First-principles data

According to PBEsol ΔSCF on r²SCAN+rVV10 geometries, a C atom (bonded to H and 2 C) of intact adsorbed acetylacetone (enol) on bare GaAs (110) substrate (coverage = 0.74/nm2) (remark: its lab check passed, but had no case like this; less sure, as electrons probably drifted into a level that the hole pulls down) has a core-level C 1s binding energy (from the vacuum level of the adsorbate-free surface, calibrated to one measured line) of 290.07 eV.
At the r2SCAN level, an O atom (bonded to 1 In, 1 Ga and 1 Zn; 2.50 Å from the defect) at an O vacancy (charge 0; the missing O was bonded to 2 In and 1 Ga; nearest metals Ga at 1.9 Å, In at 1.9 Å, In at 2.4 Å, Zn at 3.3 Å and Zn at 3.4 Å) in low-density amorphous structure of InGaZnO4 at 4.75 grams per cubic centimetre (remark: such values missed their lab check; a learned potential made the glass; the structure isn't a minimum in HSE06) shows a quadrupole coupling C_Q of ¹⁷O of 4.89 MHz and a field-gradient asymmetry η of 0.59.
According to r²SCAN-D4//ωB97X-D3(BJ), the gas-phase reaction Ru(C2H5)Cp(CO) + SiF(OH)(OSiH3)2 → RuH(OSiF(OSiH3)2)(C2H5)Cp(CO) (second reactant: a molecular model of a silanol beside a fluoride; surface modeled: silica) (remark: not checked against measurements; a species has a lower, rearranged form) has a reaction enthalpy at 298 K of -0.7 kJ/mol.
According to r²SCAN+rVV10, a neutral Pb atom on Si's site in H-passivated Si(001)-2×1 (slab area 2.36 nm² per cell) (remark: its k-points omit Γ, so the gap may be too wide) has a highest occupied level of the slab (with Pb in the fourth atomic layer (between the dimer rows), relative to vacuum) of -5.01 eV, a lowest unoccupied level of the slab (with Pb in the fourth atomic layer (between the dimer rows), relative to vacuum) of -3.65 eV, a highest occupied level of the slab (with Pb in the fourth atomic layer (under a dimer row), relative to vacuum) of -5.01 eV and a lowest unoccupied level of the slab (with Pb in the fourth atomic layer (under a dimer row), relative to vacuum) of -3.67 eV.